Calculations on CoIrTi4 in P4/mmm (shear strain of +2.4% between the [100] and [001] directions) with vdW-DF (remark: doubtful) yield a largest spin moment on one atom of 0.303 μB. Calculations on CrMoO6V2 in R3 ((0001) in-plane biaxial strain of -0.8%) with HSE06 hybrid DFT (remark: doubtful) yield a largest spin moment on one atom of 2.648 μB. Calculations on scheelite AsErO4 (same cell size and shape as GdAsO4) with r2SCANh yield a largest spin moment on one atom of 2.981 μB. With HSE06+D3(BJ), we obtain for Hf2S2Se4V in P-3m1 (-0.8% [0001] uniaxial strain) a largest spin moment on one atom of 1.316 μB, an energy relative to the unstrained cell of 0.267 meV/atom and a uniaxial stress, positive in tension of -0.485 GPa.